Computed values

Within rev-vdW-DF2, the O-transfer step from adsorbed MoOI to the Mo(110) surface, MoOI* → MoI* + O* is found to have a dTS(Mo-O), breaking bond of 2.80 angstrom, a transition-state imaginary-mode wavenumber with immobile slab atoms, sign dropped of 29 1/cm, a Q_ads^TS (Bader, net) of -1.32 e and a ΔZPE‡ (forward) of -0.01 eV.
Within rev-vdW-DF2, the decomposition of MoOCl2* into MoCl2* and O* over the Mo/Si-terminated (110) facet of MoSi2 in its tetragonal phase is found to have a dTS(Mo-O), breaking bond of 2.69 angstrom, a transition-state imaginary-mode wavenumber with immobile slab atoms, sign dropped of 72 1/cm, a Q_ads^TS (Bader, net) of -1.93 e and a ΔZPE‡ (forward) of -0.03 eV.